First-principles data

With PBE0-D3(BJ) on r2SCAN+rVV10 geometries, we obtain for the reaction Si-OH + CH3OH → Si-OCH3 + H2O of one molecule with one Si-OH bond in amorphous Si36O75H6 cell representing SiO2 with one OH per six silicon atoms (at a representative 1.61 Å Si–O bond, with the attacked Si coordinated by 4 O, and the leaving O by 1 H and 1 Si at 123° to that bond) (remark: barely checked against measurements; the glass is a bond-switching model; other bonds change too; probably about 0.2 eV too low, to judge by coupled cluster on molecules; includes the molecule's move from another atom, where it may react more easily) a ΔE‡ relative to the molecule's lowest minimum beside the bond of 1.77 eV.
With HSE06-D3(BJ)//r2SCAN+rVV10, we obtain for the ligand transfer F* + BBr3 → Br* + BFBr2, which hands Br to a top In atom (originally bonded to 6 F) on InF3(01-12) (1.17 nm² slab cell) (remark: r2SCAN+rVV10 missed its lab check on barriers; no saddle was found) an energy barrier from the adsorbed state of 0.43 eV.
Calculations on the reaction Mg-O-H* + Ti(OMe)4 → Mg-O-Ti(OMe)3* + MeOH (next cycle's ligand exchange; following O-H* + MgCp2 → O-Mg(C5H5)* + CpH and then O-Mg(C5H5)* + H2O → O-Mg(OH)* + CpH; the grafted Mg is bonded to two O and one OH of the surface) on OH-terminated α-cristobalite SiO2(101) with 4.9 OH nm⁻² as single silanols (A_cell = 1.63 nm²) with HSE06-D3(BJ)//r2SCAN+rVV10 with a ωB97M-V cluster correction (remark: r2SCAN+rVV10 missed its lab check on barriers; the starting surface has a lower form) yield a reaction barrier with respect to the adsorbed initial state of 0.93 eV, an E_TS relative to the separated reactants of -1.17 eV, an E(TS) − E(adsorbed products) of 0.58 eV and an overall barrier E_b (biggest climb from any state to a downstream state, up to and including desorption) of 1.19 eV.
With r2SCAN+rVV10, we obtain for the reaction Al-N-H* + TaCl5 → Al-N-TaCl4* + HCl (next cycle's ligand exchange; following N-H* + AlMe3 → N-AlMe2* + CH4 and then N-AlMe2* + NH3 → N-AlMe(NH2)* + CH4 and then N-AlMe(NH2)* + NH3 → N-Al(NH2)2* + CH4; the grafted Al is bonded to one N and two NH2 of the surface) on β-Si3N4(0001) surface with 6.0 NH2/nm² and 6.0 NH/nm² (A_cell = 1.50 nm²) (remark: this method missed its lab check on barriers; a higher saddle may lie on the way; other bonds change too) a reaction barrier with respect to the adsorbed initial state of 0.98 eV and an overall barrier E_b (biggest climb from any state to a downstream state, up to and including desorption) of 1.26 eV.
Calculations on the reaction H* + Br* → HBr(g) (recombinative desorption) at neighbouring atoms of two dimers in one row (Ge-H and Sn-Br) on otherwise H-covered Ge(001)-2×1 (2.56 nm² cell) with RPBE//r2SCAN+rVV10 (remark: r2SCAN+rVV10 missed its lab check on barriers; no saddle was found) yield a barrier height of 1.64 eV and a max(E_j − E_i) over all states i and later states j of the reaction path, including the desorbed state of 1.94 eV.
Calculations on the ligand transfer F* + HCOOH → HCOO* + HF, which hands HCOO to a top Hf atom (originally bonded to 6 F) on HfF4(100) (1.52 nm² slab cell) with r2SCAN+rVV10 (remark: this method missed its lab check on barriers) yield an energy barrier from the adsorbed state of 1.21 eV, a TS energy relative to separated reactants of -0.51 eV and a reverse reaction barrier with the products still adsorbed of 0.69 eV.
With HSE06-D3(BJ)//r2SCAN+rVV10, we obtain for the etch step I(g) → I (on its neighbour Si and a further Si), with the surface's Si-Si parted (the first reaction of I• near the Si-Si back bond of (*Si)2(*SiH)SiI) on Si(100) 2×1 with both atoms of every dimer bearing one H (1.18 nm² slab cell) (remark: this method missed its lab check on barriers; a barrierless path may exist; a lower path may exist; another bond may react more easily; semilocal DFT tends to lower or remove radicals' barriers; the gas has taken charge in one state, which semilocal DFT tends to put too low; the saddle may be that of another motion) an energy barrier from the adsorbed state of 0.21 eV.
With HSE06-D3(BJ)//r2SCAN+rVV10 with a ωB97M-V cluster correction, we obtain for the etch step (*Ge)(*Si)(*SiH)Ge(OH) + H2O(g) → (*Ge)(*SiH)Ge(OH)2 + *SiH (H2O breaking the Ge-Si back bond) on hydrogen-passivated Si0.5Ge0.5(100)-2×1 surface with a single H bonded to every dimer atom (initial Ge coordination: O 1.81, Si 2.40, Si 2.48, Ge 2.45 Å, 2.40 Å bond broken, cell area 1.22 nm²) (remark: r2SCAN+rVV10 missed its lab check on barriers; one random arrangement of the alloy) an activation energy E_a with respect to the adsorbed reactant state of 1.97 eV, a barrier height relative to the separated reactants of 1.50 eV and an E_a,rev of 1.21 eV.
Calculations on the reaction SiMe3* → SiMe2* + Me* (further dissociation; following SiMe3(NMe2) → SiMe3* + NMe2*; the grafted Si is bonded to one Rh of the surface) on Rh(111) clean surface (in-plane supercell area 0.99 nm²) with RPBE//r2SCAN+rVV10 (remark: not checked against measurements; its electronic state is in doubt; r2SCAN+rVV10's magnetism here may be an artefact) yield a barrier height of 0.35 eV and an E_a,rev of 0.13 eV.
Calculations on the ligand transfer F* + SnCl2 → Cl* + SnFCl, which hands Cl to a top Li atom (originally bonded to 5 F) on LiF(100) (1.18 nm² slab cell) with RPBE//r2SCAN+rVV10 (remark: r2SCAN+rVV10 missed its lab check on barriers; no saddle was found; the product has a lower form) yield an energy barrier from the adsorbed state of 1.96 eV.
With rev-vdW-DF2//r2SCAN+rVV10, we obtain for the reaction H2S(g) → SH* + H* (dissociative adsorption) at neighbouring atoms of two dimers in one row (bare Ge and bare Ge) on clean Ge(001)-2×1 (2.56 nm² cell) (remark: r2SCAN+rVV10 missed its lab check on barriers) an energy barrier measured from the adsorbed state of 0.26 eV, a transition state energy with respect to the isolated reactants of -0.41 eV and an E_a,rev of 0.78 eV.
With HSE06-D3(BJ)//r2SCAN+rVV10, we obtain for the etch step *ZnBr + HBr(g) → *ZnBr-Br + H (on 1 S), where Br is shared with Zn (HBr splitting its H-Br bond; once the site has reacted with 1 HBr) on sphalerite-type ZnS(110), clean surface (1.22 nm² slab cell) (remark: not checked against measurements; a higher saddle may lie on the way; the saddle covers only a later part of the step) a barrier height measured from the initial state of the reaction path of 0.51 eV and a TS energy relative to separated reactants of -0.51 eV.
With rev-vdW-DF2//r2SCAN+rVV10, we obtain for the reaction SiH4(g) → SiH3* + H* (dissociative adsorption; SiH3 goes to the Sb atom and H to the Al atom) at two bonded surface atoms (bare Al and bare Sb) on clean AlSb(110) surface (in-plane supercell area 1.61 nm²) (remark: r2SCAN+rVV10 missed its lab check on barriers) an energy barrier measured from the adsorbed state of 1.05 eV, a transition state energy with respect to the isolated reactants of 0.71 eV, an E_a,rev of 1.22 eV and an E_a,overall (largest energy increase from any state to a later one) of 1.05 eV.
With rev-vdW-DF2//r2SCAN+rVV10, we obtain for the reaction MoCl5 → MoCl4* + Cl* (dissociative adsorption) on Ag(111) clean surface (in-plane supercell area 1.15 nm²) (remark: r2SCAN+rVV10 missed its lab check on barriers) an energy barrier measured from the adsorbed state of 0.38 eV, a transition state energy with respect to the isolated reactants of -1.58 eV and an E_a,rev of 0.28 eV.
Calculations on the reaction TiCl2* → TiCl* + Cl* (further dissociation; following TiCl4 → TiCl3* + Cl* and then TiCl3* → TiCl2* + Cl*; the grafted Ti is bonded to four W of the surface) on W(110) clean surface (in-plane supercell area 1.13 nm²) with rev-vdW-DF2//r2SCAN+rVV10 (remark: not checked against measurements) yield a barrier height of 0.69 eV and an E_a,rev of 0.02 eV.
Calculations on the ligand transfer O* + MoF6 → O-MoF5* + F*, which hands F to a top Hf atom (originally bonded to 5 O) on bare a-HfO2 slab (1.19 nm² slab cell) with rev-vdW-DF2//r2SCAN+rVV10 (remark: not checked against measurements; a barrierless path may exist; a higher saddle may lie on the way; one patch of a glass that a learned potential made; the saddle may be that of another motion) yield an energy barrier from the adsorbed state of -0.02 eV, a TS energy relative to separated reactants of -2.41 eV, a reverse reaction barrier of 0.46 eV and an E_a,overall (largest rise from any state to a later one) of 0.00 eV.
With RPBE//r2SCAN+rVV10, we obtain for the reaction O-H* + SnMe(NMe2)3 → O-SnMe(NMe2)2* + HNMe2 (first ligand exchange) on hydroxylated α-Al2O3(0001) surface with 15.3 nm⁻² of bridging OH (A_cell = 1.37 nm²) (remark: r2SCAN+rVV10 missed its lab check on barriers) a reaction barrier with respect to the adsorbed initial state of 1.13 eV, an E_TS relative to the separated reactants of 1.58 eV and an E(TS) − E(adsorbed products) of 0.04 eV.
Calculations on the reaction O-H* + ZrCp(NMe2)3 → O-Zr(C5H5)(NMe2)2* + HNMe2 (first ligand exchange) on a-InGaZnO4 (6.9 OH/nm²) (A_cell = 1.16 nm²) with rev-vdW-DF2//r2SCAN+rVV10 (remark: r2SCAN+rVV10 missed its lab check on barriers; a barrierless path may exist; a higher saddle may lie on the way; one patch of a glass that a learned potential made) yield a reaction barrier with respect to the adsorbed initial state of 1.08 eV, an E_TS relative to the separated reactants of -1.18 eV, an E(TS) − E(adsorbed products) of 0.69 eV and an overall barrier E_b (biggest climb from any state to a downstream state, up to and including desorption) of 1.08 eV.
Calculations on the reaction Si-O + HCl → Si-Cl + H-O of one molecule with one Si-O bond in Al2SiO5 (amorphous) (single site picked for low TS energy, d(Si–O) = 1.57 Å, attacked Si coordination 4 O, leaving O coordination 1 Si + 1 Al, ∠Si–O–Al = 134°) with r2SCAN+rVV10 (remark: barely checked against measurements; a learned potential made the glass; other bonds change too; probably about 0.2 eV too low, to judge by coupled cluster on molecules; the search is unsure in glasses with a metal; the attacked bond doesn't fully break) yield a ΔE‡ relative to the molecule's lowest minimum beside the bond of 0.60 eV.
With RPBE//r2SCAN+rVV10, we obtain for the etch step *Al + *NH2 + HCl(g) → *Al-Cl + NH3(g) (HCl turning NH2 into NH3; once the site has reacted with 1 HCl) on F/H-terminated AlN(10-10) (one F per surface Al, one H per surface N) (A_cell = 0.93 nm²) (remark: not checked against measurements; a higher saddle may lie on the way; includes the relief of any strain from the step before; the saddle covers only a later part of the step) an activation energy E_a with respect to the adsorbed reactant state of 2.59 eV and a barrier height relative to the separated reactants of 2.66 eV.
With HSE06-D3(BJ)//r2SCAN+rVV10, we obtain for the etch step (*O)Si(OH)3 + H2O(g) → *OH + Si(OH)4(g) (H2O breaking the last Si-O back bond; once the site has reacted with 2 H2O) on amorphous Si2N2O with 1.7 NH2, 3.4 OH and 3.4 NH per nm² (at the Si that starts bonded to O at 1.62, O at 1.62, O at 1.63 and O at 1.63 Å, whose 1.62 Å bond breaks, 1.18 nm² cell) (remark: r2SCAN+rVV10 missed its lab check on barriers; its edge-sharing tetrahedra may be unusually reactive; one patch of a glass that a learned potential made; one site of one small amorphous model; the surface is metastable, as it has a lower form) an activation energy E_a with respect to the adsorbed reactant state of 1.57 eV, a barrier height relative to the separated reactants of 1.03 eV and an E(TS) − E(adsorbed products) of 1.17 eV.
With rev-vdW-DF2 on r2SCAN+rVV10 geometries, we obtain for the reaction Y-O + NH3 → Y-NH2 + H-O of one molecule with one Y-O bond in Y2O3 (amorphous) (for the bond that gave the lowest TS in the search) (remark: barely checked against measurements; a learned potential made the glass; probably about 0.2 eV too low, to judge by coupled cluster on molecules; the search is unsure in glasses with a metal; the attacked bond doesn't fully break) a ΔE‡ relative to the molecule's lowest minimum beside the bond of 0.12 eV.
Calculations on the etch step *AuCl2 + *Cl → AuCl3(g) (the Au is an adatom, and takes Cl from the terrace) on Au(111) with 3.4 Cl per nm² on its terrace (1.16 nm² cell) with RPBE//r2SCAN+rVV10 (remark: not checked against measurements; the saddle may be that of another motion) yield an activation energy barrier of 0.76 eV.
With RPBE//r2SCAN+rVV10, we obtain for the reaction Al(CH3)2* + H* → AlCH3* + CH4(g) (elimination from an adsorbed fragment; the group's CH3 leaves with the other site's H) at two bonded surface atoms (In-H and N-Al(CH3)2) on otherwise clean InN(10-10) surface (in-plane supercell area 1.61 nm²) (remark: not checked against measurements; the surface rearranged as it relaxed) a forward barrier from the beginning of the reaction path of 1.26 eV and a reverse activation barrier measured from the adsorbed final state of 1.72 eV.
With rev-vdW-DF2//r2SCAN+rVV10, we obtain for the reaction PH3(g) → PH2* + H* (dissociative adsorption; PH2 goes to the Ga atom and H to the P atom) at two bonded surface atoms (bare Ga and bare P) on clean GaAs(110) surface (in-plane supercell area 1.35 nm²) (remark: r2SCAN+rVV10 missed its lab check on barriers) an energy barrier measured from the adsorbed state of 1.16 eV, a transition state energy with respect to the isolated reactants of 0.48 eV and an E_a,rev of 1.24 eV.
Calculations on the reaction Te-O + NH3 → Te-NH2 + H-O of one molecule with one Te-O bond in amorphous TeO2 (at one 1.99 Å bond picked as typical, with the attacked Te bonded to 4 O, and the leaving O to 2 Te at an angle of 123° to the bond) with PBE0-D3(BJ) on r2SCAN+rVV10 geometries (remark: barely checked against measurements; a learned potential made the glass; other bonds change too; probably about 0.2 eV too low, to judge by coupled cluster on molecules; includes the molecule's move from another atom, where it may react more easily; the attacked bond doesn't fully break) yield a ΔE‡ relative to the molecule's lowest minimum beside the bond of 1.55 eV.
With rev-vdW-DF2//r2SCAN+rVV10, we obtain for the ligand transfer F* + SiCl4 → Cl* + SiFCl3, which hands Cl to a top Zr atom (originally bonded to 6 F; already with 1 Cl in place of as many F) on (100) crystal plane of beta-phase ZrF4, as a surface (1.54 nm² slab cell) (remark: r2SCAN+rVV10 missed its lab check on barriers) an energy barrier from the adsorbed state of 0.89 eV, a TS energy relative to separated reactants of 0.54 eV, a reverse reaction barrier with the products still adsorbed of 0.73 eV and a largest cumulative energy rise from any state to a later one on the reaction and desorption pathway of 0.89 eV.
With rev-vdW-DF2//r2SCAN+rVV10, we obtain for the etch step *Ta + *Cl → TaCl(g) (the Ta is an adatom, and takes Cl from the terrace) on Ta(110) with its terrace covered by 0.8 Cl per nm² (1.23 nm² slab cell) (remark: not checked against measurements; a higher saddle may lie on the way; its electronic state is in doubt) an activation energy barrier of 0.69 eV.
With rev-vdW-DF2 on r2SCAN+rVV10 geometries, we obtain for the reaction Si-Si + HCl → Si-Cl + H-Si of one molecule with one Si-Si bond in Si-rich hydrogenated amorphous silicon nitride (a-SiN:H, 13 at.% H, Si52N56H16 supercell) (for the bond that gave the lowest TS in the search) (remark: barely checked against measurements; the glass is a bond-switching model; probably about 0.2 eV too low, to judge by coupled cluster on molecules; the molecule may have easier ways to react; the attacked bond doesn't fully break; a higher saddle may lie on the way) a ΔE‡ relative to the molecule's lowest minimum beside the bond of 1.24 eV.
Calculations on the reaction H* + H* → H2(g) (recombinative desorption) at two bonded surface atoms (Ga-H and As-H) on otherwise adsorbate-free GaAs(110) slab with an applied in-plane strain of +3.0% (in-plane supercell area 1.44 nm²) with rev-vdW-DF2//r2SCAN+rVV10 (remark: r2SCAN+rVV10 missed its lab check on barriers; a higher saddle may lie on the way) yield a barrier height of 1.31 eV and a reverse activation barrier measured from the adsorbed final state of 1.33 eV.
With rev-vdW-DF2//r2SCAN+rVV10, we obtain for the reaction NH3(g) + H* → NH2* + H2(g) (exchange with a surface group; the two bonds swap partners) at a surface Si atom on 3C-SiC(001) 2×1 covered by H (in-plane supercell area 1.52 nm²) (remark: not checked against measurements) an energy barrier measured from the adsorbed state of 1.53 eV, a transition state energy with respect to the isolated reactants of 1.33 eV, a reverse activation barrier measured from the adsorbed final state of 1.70 eV and a max(E_j − E_i) over all states i and later states j of the reaction path, including the desorbed state of 1.53 eV.